Q: What does PBEsol give for Co2AlSi2 (P-3m1)?
A: The average DOS within approximately ±0.2 eV of the Fermi level is 0.303 states/eV per atom.

Q: What does r2SCAN give for Sn2In4Au3 (P-3m1, trigonal) (under uniaxial strain of +1.5% in the [0001] direction)?
A: The average DOS within approximately ±0.2 eV of the Fermi level is 0.341 states/eV per atom, the E_strained − E_unstrained is 1.138 meV per atom and the σ_uniaxial (tensile > 0) is 1.066 GPa.